Computed values

| Compound | Space group | Case | Theory | Remark | Result |
|---|---|---|---|---|---|
| bare TiN(100) surface | - | surface Ti atom (bonded to 5 N, and to O of the adsorbate; level with the adsorbate-free surface's top heavy atom; one of 2 alike) beside reacted BuPO3H2 (split into C4H10O3P (on Ti) and H (on Ti)), coverage 0.56 per nm² | r²SCAN+rVV10 | other products may be lower | shortest Ti–N bond length 2.12 angstrom; d_max(Ti–N) 2.15 angstrom; length of the Ti-O bond to the adsorbed species 2.02 angstrom |
| GaP (gallium phosphide) | - | Ag at the Ga position (Ag_Ga) | r2SCAN | - | QTAIM charge of the Ag atom with the defect in the 0 charge state 0.17 e; QTAIM charge of the Ag atom with the defect in the -2 charge state 0.09 e |
| a Ge dangling bond (backed by three Ge) near the interface of HfO2 on Ge(001) | - | 0.6 Å into the Ge from interface 1, the upper (001) face of Ge against HfO2, total charge 0, reaction: Ge• + HCl → Ge-Cl + H | r2SCAN | one path at one site in one model; the released atom ends up bonded, not free; an end point may not be fully relaxed; more than one step, with one saddle converged; the path dips below its start; only H's modes are counted, with one too many at the saddle; not checked against measurements | ZPE correction to the forward barrier (H) 0.001 eV; ZPE correction to the forward barrier (D) 0.001 eV; ΔZPE‡_rev (H) -0.004 eV; zero-point energy correction to the reverse barrier for deuterium -0.003 eV; ZPE correction to the reaction energy (H) 0.005 eV; zero-point energy contribution to ΔE of reaction, with deuterium 0.004 eV |
| hydroxylated m-HfO2(-111) with terminal and bridging OH coverages of 2.3 and 2.3 nm⁻² | - | surface O atom (bonded to 3 Hf, and to Hf of the adsorbate; 1.3 Å below the adsorbate-free surface's top heavy atom) beside the adsorbed product of the step O-Hf(NMe2)3* + O → O-Hf(NMe2)2(NMeCH2)* + OH (earlier: Hf(NMe2)4 binds at O-H and loses NMe2 as HNMe2), coverage 0.76 per nm² | r²SCAN ΔSCF on r²SCAN+rVV10 geometries | its lab check passed, but had no case like this; the product may have lower forms | O 1s BE (vs. E_vac of the adsorbate-free surface, one-point calibration to experiment) 535.10 eV; O 1s BE shift from the substrate signal -0.11 eV; initial-state part of BE(O 1s) − BE(substrate O 1s) -0.09 eV; final-state contribution to the O 1s core-level shift relative to the substrate peak -0.02 eV |
| single oxygen vacancy near the interface between (100)-oriented orthorhombic HfO2 and the amorphous SiO2 beneath it | - | 1.9 Å into the amorphous SiO2 from interface 1, at a site bonded to 2 Si | HSE06 | one site in one model; a metastable level; this method missed its lab check; includes rebonding | vertical level for charge +1 → 0 above the VBM of orthorhombic HfO2 2.40 eV; Franck-Condon relaxation energy in charge state 0 after the vertical transition from +1 1.95 eV; ΔQ (+1/0) 3.1 amu^½ Å |
| In-Ga-O in the amorphous phase (In:Ga at. ratio 1:5) | - | O atom (bonded to 1 In and 2 Ga at 1.85 to 2.23 Å), defect-free, quenched sample 5 | r2SCAN | such values missed their lab check; a learned potential made the glass | electric quadrupole coupling constant C_Q of the O-17 nucleus 4.55 MHz; quadrupolar asymmetry 0.56 |
| low quartz (silica) | - | Zr at the Si position adjacent to Zr at the Si position (Zr_Si–Zr_Si), charge +1, spin 1/2, about C1 symmetry, nucleus: Si with 4 O at 1.59 to 1.63 Å, 3.5 Å from the atom with the most spin | DD-PBE0 on HSE06 geometries | the isotropic part lacks core polarization | ²⁹Si a_iso 2.06 MHz; axial component b of the ²⁹Si hyperfine tensor (A∥ = a + 2b) -0.34 MHz |
| m-zirconia | - | Mg at the Zr position adjacent to Hf at the Zr position (Mg_Zr–Hf_Zr), charge -1, spin 1/2, about C1 symmetry, nucleus: Zr with 7 O at 2.03 to 2.25 Å, 2.2 Å from the atom with the most spin | PBEsol on HSE06 geometries | this charge is never the stable one; the isotropic part lacks core polarization | ⁹¹Zr anisotropic hyperfine coupling constant b (A∥ = a + 2b) 0.44 MHz |
| gas-phase reaction HfCp2Cl2 + cyclo[OSiH2OSiH2] → Hf(OSiH2OSiH2(cyclo[CHCHCHCHCH]))CpCl2 | - | second reactant: a molecular model of a siloxane ring of two Si; surface modeled: silica | r²SCAN-D4//ωB97X-D3(BJ) | not checked against measurements | enthalpy of activation at 298 K (singlet pathway, from separated reactants) 47.7 kJ mol⁻¹ |
| Al(CH3)3* → Al(CH3)2* + CH3* on the (110) face of IrAl, Al/Ir-terminated, with 2.9 CH2CHCH2 nm⁻² preadsorbed | - | 1.02 nm² cell | rev-vdW-DF2 | this method missed its lab check on clean surfaces' barriers; a bond is so stretched that an adsorbate may be little more than its pieces; an adsorbed state may be short-lived; it may split as it lands; no saddle, as the path falls straight to the products | maximum energy along the proposed reaction path, relative to the adsorbed reactant 0.11 eV |
| amorphous In-Ga-Zn-O (In:Ga:Zn = 2:1:3) | - | In atom (bonded to 6 O; 3.88 Å from the defect) at an O vacancy with two H 3.6 and 3.9 Å away (charge +2; as one H on metal and a hydroxyl; the missing O was bonded to 1 In and 3 Zn; the metals nearest to the vacant site are Zn at 1.7 Å, Zn at 2.2 Å, Zn at 2.2 Å, In at 2.5 Å and Zn at 3.0 Å) | r2SCAN | not checked against measurements; a learned potential made the glass; without the cell's charged background, about 0.2 eV higher per unit of positive charge; with the core hole its sign may differ | In 1s binding energy shift in the initial-state approximation, relative to the In mean in the pristine film 0.18 eV; initial-state In 1s core-level binding energy shift relative to the same atom in the defect-free structure -0.25 eV |
| amorphous In-Ga-Zn-O (In:Ga:Zn = 1:2:1) | - | O atom (bonded to 2 Ga and 1 Zn; 3.44 Å from the defect) at interstitial H (charge -1; as a hydroxyl; nearest metals Zn at 2.5 Å, Zn at 2.5 Å, Ga at 2.6 Å, Ga at 2.6 Å and Ga at 2.9 Å) | LAK on r²SCAN geometries | such values missed their lab check; a learned potential made the glass; metals trap two of the electrons, and in HSE06 such forms are almost never as stable as charge +1; includes a lasting rearrangement of the glass; the sign means little, as η is near 1 | electric quadrupole coupling constant C_Q of the O-17 nucleus -4.29 MHz |
| CaMgSi2O6 (amorphous) | - | one H2 molecule, at one cell's lowest site, centred 2.13 Å from the nearest atom of the undisturbed glass, closest contact H to O 2.17 Å | rev-vdW-DF2 on r²SCAN+rVV10 geometries | not checked against measurements; a learned potential made the glass; bonds of the glass change | insertion energy (from the gas phase, negative when bound) 0.07 eV |
| bare hexagonal La2O3(0001) | - | Br atom (bonded to 2 La of the surface; accepting an H bond from O) of reacted HBr (split into Br (on La) and H (on O)), coverage 0.83 per nm² | r²SCAN on r²SCAN+rVV10 geometries | other products may be lower; a little less sure, as it converged slowly | Bader charge of Br with the core hole (hole charge included) 0.03 e; screening electrons gained by the adsorbate with the core hole (Bader count, which overstates charge transfer) 0.20 |
| AlAs | F-43m | Fe on Al's site at the Al core of the 30° Shockley partial, Burgers vector 1/6⟨112⟩, line along ⟨110⟩, glide plane (111), core structure: glide set, with its core atoms paired along the line, one defect per 16.1 Å of line | dielectric-dependent r²SCAN hybrid on r²SCAN geometries | the same calculation in r2SCAN missed its lab check in Si; includes the potential of a charged line, which depends on the cell | defect–dislocation binding energy at midgap E_F, q = +1 at the core and q = -1 in the bulk, positive for attraction 0.63 eV |
| second TS for breaking the Si-Si bond of SiH(SiH3)2-SiH3 (model cluster for silicon) by water in water | - | 6 further explicit waters, in pure water, associative path; at this point: Si-Si breaks and H transfer | ωB97M-V/SMD//B3LYP-D4 | - | Si(central)–Si(leaving) Wiberg index 0.25; IAO net charge q(Si) of the central atom 0.58 e; IAO charge q(Si) of the leaving atom -0.19 e |
| third transition state in the aqueous oxidation of the Si-Si bond of Si(OH)2-Si on an edge of a ten-atom cage cut from silicon and capped with H, as on a (100) face (a cluster model of silicon) by H2O2 with F⁻ | - | 3 further explicit waters, etchant at 1 mol/L, its parts already together, multistep oxidation; at this point: Si-O forms, O-O breaks and 2 H transfers | ωB97M-V/SMD//B3LYP-D4 | - | IAO net charge q(Si) of the central atom 1.60 e; IAO charge q(Si) of the leaving atom -0.31 e |
| zinc-blende GaAs | F-43m | Ga on As's site next to Mg on Ga's site, charge -1, atom: Mg with 3 As at 2.52 to 2.53 Å and 1 Ga at 2.93 Å, part of the defect | r²SCAN ΔSCF | such values missed their lab check, which had only other elements; one k-point can split like atoms by about 0.3 eV; the frozen core may make Mg's shifts 10 to 20% too large | Mg 2p core-level binding energy shift relative to substitutional Mg on the Ga site in charge state -1 0.71 eV; initial-state component of the Mg 2p XPS chemical shift, referenced to magnesium substituting for gallium in the -1 charge state 0.81 eV; core-hole screening contribution to the Mg 2p binding-energy shift with respect to substitutional Mg_Ga with charge -1 -0.10 eV |
| structurally distorted (100)-oriented cubic TaN with a bare surface | - | surface Ta atom (bonded to 5 N, and to C of the adsorbate; 2.6 Å below the adsorbate-free surface's top heavy atom) beside reacted CF (split into C (on N and Ta) and F (on Ta)), coverage 0.65 per nm² | r²SCAN on r²SCAN+rVV10 geometries | the thin slab distorts; the surface is metastable, as it has a lower form; other products may be lower | ground-state q_Bader(Ta) 1.46 e; Bader charge of Ta with the core hole (hole charge included) 0.94 e |
| polar orthorhombic (Pca21) HfO2 with Ba on 6.25% of the cation sites and Ta on 12.5% of the cation sites | - | stress-free, one quasi-random Hf26Ta4Ba2O64 cell | r2SCAN | not checked against measurements | lattice parameter a 5.291 angstrom; lattice constant b 5.076 angstrom; c-axis lattice parameter 5.087 angstrom |
| low-density amorphous InGaZnO4 (5.53 g/cm³) | - | O atom (bonded to 2 Ga and 1 Zn; 3.50 Å from the defect) at an O vacancy holding two H (charge 0; as two H on metals; the missing O was bonded to 3 In and 1 Ga; nearest metals Ga at 1.9 Å, In at 2.3 Å, In at 2.4 Å, In at 2.8 Å and Zn at 3.3 Å) | r2SCAN | such values missed their lab check; a learned potential made the glass; includes a lasting rearrangement of the glass | electric quadrupole coupling constant C_Q of the O-17 nucleus 4.87 MHz; quadrupolar asymmetry 0.44 |
| substrate-free cubic CeO2 film (Fm-3m fluorite phase, (110) orientation, 8 cation layers) | - | with 1 × (3 O replaced by 2 N) on each face per 42 Å² cell | r²SCAN+rVV10 | not checked against measurements | diagonal component of the surface stress tensor along the 5.43 Å cell edge (tension positive) -1.87 N/m; surface stress in the in-plane direction orthogonal to the 5.43 Å edge of the surface cell (positive values tensile) 0.44 N/m; absolute off-diagonal component of the surface stress tensor, with one axis along the 5.43 Å cell edge 0.00 N/m |
| Ga-Zn-O in the amorphous phase (Ga:Zn at. ratio 1:1) | - | O atom (of those within 4 Å) whose 1s level changes most at an O vacancy (charge 0) | LAK on r²SCAN geometries | such values missed their lab check; a learned potential made the glass; some sites include a lasting rearrangement of the glass | mean abs(C_Q) of ¹⁷O over 32 sites 3.99 MHz; min abs(C_Q) of ¹⁷O over 32 sites 1.44 MHz; upper end of the range of ¹⁷O C_Q magnitudes across 32 sites 5.97 MHz; 1σ variation over 32 sites in the unsigned ¹⁷O NMR quadrupolar coupling C_Q 1.35 MHz; ¹⁷O NMR quadrupolar coupling magnitude abs(C_Q), averaged over the 10 sites with 2 O–Ga and 1 O–Zn bonds each 4.78 MHz; ¹⁷O NMR quadrupolar coupling magnitude abs(C_Q), averaged over the 6 sites with 2 O–Ga and 2 O–Zn bonds each 2.23 MHz |
| bixbyite indium oxide | - | P at the O position (P_O), charge +1, P relaxed off the site | r²SCAN + T-matrix | not checked against measurements; the defect's scattering is probably a little low; a charged defect's resonance can depend on the cell's size | lowest frequency of resonant phonon scattering, identified from phase shifts, sharp or broad 2.3 THz |